Calculated properties

Within r2SCAN+U shifted to the HSE06 gap, Mn₄OF₆ (No. 137) is found to have an E_onset (direct absorption, α = 1/μm) of 4.73 eV, a calculated E_onset − E_g of 0.62 eV, an E_onset (direct absorption, α = 10/μm) of 6.17 eV, an α_dir(589 nm) of 0.00 per μm and an ideal PCE at 0.5 μm absorber thickness (direct transitions only) of 0.0 %.